formula, symmetry, case, theory, remark, result, experimental value
ferroelectric orthorhombic HfO2, -, "C_O-Si_Hf associate, charge +4, at a 4-fold site of O, C1 symmetry, local vibrational mode: the highest of 5, mainly a stretch of O-C", PBEsol at r2SCAN's lattice, "its lab check passed, but had no case like this", harmonic wavenumber 1425 cm^-1, -
Si, -, "In_Si-Fe_i associate, μ_tot(q = +1) = 4 μB, μ_tot(q = 0) = 3 μB", DD-r2SCAN, "such barriers missed their lab check, and real ones can be far lower", "ΔE_b for h⁺ capture (Marcus), initial charge state 0 0.00 eV", -
IrSi, Pnma, "point defect Cl_i, most stable configuration, Cl chemical potential from HCl (reactant) and H2 (product)", PBEsol on rescaled r2SCAN geometries, "not checked against measurements; the small cell strains the interstitial, raising its energy", E_sol (no ZPE) 5.52 eV; E_sol incl. r2SCAN ZPE 5.53 eV, -
"amorphous SiO2 bearing OH, reconstructed and then loaded with 4.1 HF per square nanometre", -, "recoil ejection of H2O from the surface, H2O with no covalent bonds to the surface and its H outermost, kicked as a whole along the outward normal with 1.048 eV, 1.45 nm² cell, 0 K, single trajectory", r2SCAN molecular dynamics, "may be off, as the trajectory didn't conserve energy well; a learned potential made the glass", "maximum pull-back force F_max(H2O) 0.36 eV/Å; height gain of the H2O at peak restoring force 0.72 Å; angle between the H2O velocity and the surface normal at the moment of escape 28 °; E_trans,∥(H2O) on clearing the surface 0.08 eV; rovibrational kinetic energy of H2O as it clears the surface 0.00 eV; slab KE as the H2O fragment clears the surface 0.08 eV", -
hydroxylated (0001) slab of hexagonal La2O3 (OH coverage: 10.0 nm⁻²), -, "adsorbed product of the step OH* + H2O2 → OOH* + H2O, adsorbate coverage of 0.83 per nm²", r2SCAN on r2SCAN+rVV10 geometries, "one of several forms of this termination; the surface is metastable, as it has a lower form; the product may have lower forms", ΔE_vac (adsorbate-covered minus adsorbate-free surface) 0.30 eV, -
CO on AlN(0001) with 0.75 F per top Al atom, -, molecularly adsorbed at 1.00 per nm², r2SCAN+rVV10, the slab has an unscreened polarization field; a bond of the surface opens, "surface distortion energy 0.37 eV; distortion energy of the adsorbate, E_dist,ads 0.01 eV; interaction term of the adsorption energy, with adsorbate and surface in their deformed geometries -1.54 eV; dispersion component of the adsorption energy from the nonlocal correlation functional -0.12 eV; change in zero-point energy upon adsorption 0.07 eV; highest-frequency harmonic mode of the adsorbate 2302 cm^-1", -
Ge, -, "point defect Au_Ge, lowest formation energy configuration for each q", DD-r2SCAN, the spin is unsure, transition level ε(+/0) measured from the VBM 0.04 eV; ∂(ε(+1/0) − E_VBM)/∂P 4 meV/GPa; pressure coefficient of the energy separation from the (+1/0) level up to the CBM 44 meV/GPa, "Ge (Fd-3m): defect level above the valence band = 0.05 eV (for Au, donor)"
InGaZnO4 (amorphous), -, "reaction In-O + HCl → In-Cl + H-O of one molecule with one In-O bond, min. found across such bonds", r2SCAN on r2SCAN+rVV10 geometries, the same calculation in r2SCAN+rVV10 missed its lab check on reaction energies; a learned potential made the glass; the search is unsure in glasses with a metal; includes a lasting rearrangement of the glass, "Δ_rE relative to the infinitely separated molecule and glass, negative if exoergic -0.24 eV", -
nitrogen-vacancy–fluorine complex near the interface of Si3N4-capped polar GaN, -, "interface 1 between GaN (Ga face, (0001)) and amorphous Si3N4, 5.1 Å into the Si3N4", r2SCAN, one site in one model; includes a wider rearrangement of the stack; not checked against measurements, "energy of reaction for passivation, with the atomic chemical potential fixed by F2 molecules and E_F at the centre of the GaN band gap (negative if energy is released) -3.29 eV; passivation reaction energy (negative if exothermic) from HF, releasing 1/2 H2, Fermi level at mid-gap of GaN -0.47 eV", -
GaAs(110) slab with each top Ga terminated by a single OH and each top As by a single H, -, "adsorbed product of the step O-H* + AlMe3 → O-AlMe2* + CH4, adsorbate coverage of 0.74 per nm²", r2SCAN on r2SCAN+rVV10 geometries, "the surface is metastable, as it has a lower form; the product may have lower forms", ΔE_vac (adsorbate-covered minus adsorbate-free surface) 0.25 eV, -
"amorphous mixed oxide of indium, gallium and zinc in the atomic proportions 1:2:1", -, "In atom (bonded to 6 O; to 5 O without the defect; 3.97 Å from the defect) at an O vacancy holding two H (charge 0; as two H on metals; the missing O was bonded to 2 Ga and 1 Zn; nearest metals Zn at 1.7 Å, Ga at 1.9 Å, Ga at 2.1 Å, Ga at 3.1 Å and Zn at 3.3 Å)", LAK on r2SCAN geometries, "such values missed their lab check, which had only other elements; a learned potential made the glass", ¹¹⁵In nuclear quadrupole coupling constant (C_Q) 236 MHz, -
aqueous cleavage of the Si-As bond of SiH2(OH)-AsH2 (a cluster model of arsenic-doped silicon) by OH⁻ with N(CH3)4⁺, -, "with 3 extra water molecules treated explicitly, 1 mol L⁻¹ preassembled etchant, via an associative pathway", ωB97M-V/SMD//B3LYP-D4, this method missed its lab check; the change with temperature is unreliable, "overall free-energy barrier ΔG‡ (80 °C, largest climb from the reactants or any earlier minimum) 62.3 kJ mol⁻¹; per-bond log10 TST rate (rate in s⁻¹) for 1 M preassociated etchant at T = 80 °C 3.7", -
MgO, Fm-3m, "Cr on Mg's site, charge +2, spin 1, about C2h symmetry, nucleus: O with 1 Cr at 1.98 Å and 5 Mg at 2.12 to 2.27 Å, 1.98 Å from the atom with the most spin, mean of 2 alike", r2SCAN on HSE06 geometries, in a test radical the isotropic part was over 25% off the all-electron value, ¹⁷O A_iso -2.48 MHz; ¹⁷O anisotropic HFCC A_aniso (A∥ = A_iso + 2A_aniso) 2.09 MHz, -
monoclinic O2Zr, -, "point defect Zr_i, net magnetization 0 μB (q = 0), 1 μB (q = -1), metastable geometry for q = 0", DD-r2SCAN, a lower electronic state was found; one vibration describes it poorly; from an extrapolated curve; such values missed their lab check, dimensionless Huang–Rhys coupling constant S for the defect relaxing in charge state -1 from its charge 0 geometry 48, -
RhCl(PF3)2* dissociation to Rh(PF3)2* + Cl* on Zn/Rh(111) with 15.9 Zn atoms/nm², -, periodic surface cell of 1.57 square nanometres, r2SCAN+rVV10//rev-vdW-DF2, the same calculation in rev-vdW-DF2 missed its lab check on clean surfaces' barriers; it may split as it lands; the slab's lower magnetic state isn't used, activation energy from the adsorbed reactant 0.07 eV, -
B2Ti, P6/mmm, "point defect C_i, another low-energy site, C coordinated by 4 B and 2 Ti, 1.54 Å from the closest ideal Ti lattice site", PBEsol on rescaled r2SCAN geometries, not checked against measurements, "energy relative to r2SCAN's most stable site (C next to 2 B, host B displaced off the lattice sites), without zero-point energy -0.20 eV", -